## monoclinic Ga2O3, substitutional Ir on the Ga site, Wyckoff position 4i, 6-fold coordinated by O at 2.00 Å on average, chemical potentials chosen to minimize the formation energy, μ_Ir = 0 eV and μ_Ga = -3.08 eV referenced to the elements
r2SCAN with HSE06 band edges results
remark: the defect may not keep this charge in a larger cell; an unsure finite-size correction; not checked against measurements
formation energy with Fermi level at valence band top (charge +3): -2.15 eV

## γ-InSe in R3m, P on Se's site, on the 3a site with 3 In neighbours at a mean 2.65 Å, in the growth that favours it most, with chemical potentials relative to the elements of -0.13 eV for P and -0.73 eV for Se
r2SCAN+rVV10 with HSE06 band edges results
remark: not checked against measurements
formation energy with Fermi level at valence band top (charge 0): 1.47 eV
formation energy with Fermi level at valence band top (charge -1): 1.52 eV
formation energy with Fermi level in mid gap: 0.95 eV

## tantalum nitride (Ta3N5) in Cmcm, substitutional Cr on the Ta site, Wyckoff position 8f, coordinated by 6 N at 2.09 Å on average, μ_Cr − μ_Cr(element) = -0.73 eV and μ_Ta − μ_Ta(element) = -1.68 eV
r2SCAN with HSE06 band edges results
remark: not checked against measurements
formation energy with Fermi level at valence band top (charge +1): 2.02 eV
formation energy with Fermi level at valence band top (charge 0): 2.79 eV
formation energy with Fermi level at valence band top (charge -1): 3.78 eV
formation energy with Fermi level at valence band top (charge -2): 5.07 eV
formation energy with Fermi level in mid gap: 2.64 eV

## zinc indium gallium oxide (ZnInGaO4) in R3m, substitutional As on the O site, 3a site coordinated by 1 Ga and 3 Zn, average neighbour distance 1.98 Å, at the chemical potentials giving the lowest formation energy, μ_As = 0 eV and μ_O = -2.57 eV referenced to the elements
r2SCAN with HSE06 band edges results
remark: an unsure finite-size correction; not checked against measurements
formation energy with Fermi level at valence band top (charge +5): -6.62 eV
formation energy with Fermi level at valence band top (charge +4): -4.11 eV
formation energy with Fermi level at valence band top (charge +3): -2.32 eV

## B-Nb2O5 in C2/c, Ru on Nb's site, in the growth that favours it most, with chemical potentials relative to the elements of -1.39 eV for Ru and -7.36 eV for Nb
r2SCAN with HSE06 band edges results
remark: not checked against measurements
formation energy with Fermi level at valence band top (charge -3): 10.28 eV
formation energy with Fermi level in mid gap: 1.03 eV

## 3C-CSi in F-43m, interstitial Pt, growth conditions chosen to minimise the dopant's formation energy, Pt chemical potential -0.86 eV referenced to the element
r2SCAN with HSE06 band edges results
remark: a lower state may be missing; not checked against measurements
formation energy with Fermi level at valence band top (charge +2): 7.29 eV
formation energy with Fermi level at valence band top (charge +1): 8.21 eV
formation energy with Fermi level at valence band top (charge 0): 9.56 eV
formation energy with Fermi level in mid gap: 9.33 eV

## gallium phosphide (GaP), substitutional Mo on the Ga site, growth conditions chosen to minimise the dopant's formation energy, chemical potentials of -1.16 eV (Mo) and -0.8 eV (Ga) referenced to the elements
r2SCAN with HSE06 band edges results
remark: not checked against measurements
formation energy with Fermi level at valence band top (charge +1): 1.73 eV
formation energy with Fermi level at valence band top (charge 0): 2.68 eV
formation energy with Fermi level at valence band top (charge -1): 4.07 eV
formation energy with Fermi level at valence band top (charge -2): 6.50 eV
formation energy with Fermi level at valence band top (charge -3): 9.26 eV
formation energy with Fermi level in mid gap: 2.68 eV

## ordered Hf0.5Zr0.5O2 in P-1, interstitial Ti, ordered phase of the alloy, optimal growth conditions for incorporation, Ti chemical potential -0.28 eV relative to its elemental reference
r2SCAN with HSE06 band edges results
remark: a lower state may be missing; not checked against measurements
formation energy with Fermi level at valence band top (charge +3): -8.22 eV
formation energy with Fermi level at valence band top (charge +2): -5.16 eV
formation energy with Fermi level at valence band top (charge +1): -1.21 eV
formation energy with Fermi level at valence band top (charge 0): 3.37 eV
formation energy with Fermi level in mid gap: -0.15 eV

## MgO in Fm-3m, Cr on Mg's site, in the growth that favours it most, with chemical potentials relative to the elements of 0 eV for Cr and -1.74 eV for Mg
r2SCAN with HSE06 band edges results
remark: not checked against measurements
formation energy with Fermi level at valence band top (charge +2): -4.56 eV
formation energy with Fermi level at valence band top (charge +1): -3.58 eV
formation energy with Fermi level at valence band top (charge 0): 1.26 eV
formation energy with Fermi level at valence band top (charge -1): 7.84 eV
formation energy with Fermi level in mid gap: -0.31 eV

## wurtzite GaN in P63mc, Li on Ga's site, in the growth that favours it most, with chemical potentials relative to the elements of -0.55 eV for Li and -0.27 eV for Ga
r2SCAN with HSE06 band edges + a polaron self-interaction correction results
remark: not checked against measurements
formation energy with Fermi level at valence band top (charge -1): 5.08 eV

## CuAu-I Ga0.5Al0.5As, substitutional Er on the Ga site, ordered phase of the alloy, optimal growth conditions for incorporation, chemical potentials of -2.62 eV (Er) and 0 eV (Ga) relative to their elemental references
r2SCAN with HSE06 band edges results
remark: the guest's 4f shell is frozen; not checked against measurements
formation energy with Fermi level at valence band top (charge 0): 2.01 eV
formation energy with Fermi level in mid gap: 2.01 eV

## ordered Ge0.25Si0.75 in P-4m2, substitutional W on the Ge site, ordered phase of the alloy, optimal growth conditions for incorporation, chemical potentials of -0.93 eV (W) and 0 eV (Ge) relative to their elemental references
r2SCAN with HSE06 band edges results
remark: the defect may not keep this charge in a larger cell; not checked against measurements
formation energy with Fermi level at valence band top (charge -2): 6.60 eV